Computed values

- gaseous Co(MeCp)⁻, quartet, anion of: (methylcyclopentadienyl)cobalt: r²SCAN-D4//ωB97X-D3(BJ) (remark: the doublet is spin-contaminated, so the true gap may differ much) doublet–quartet electronic energy gap (E_D − E_Q) 0.35 eV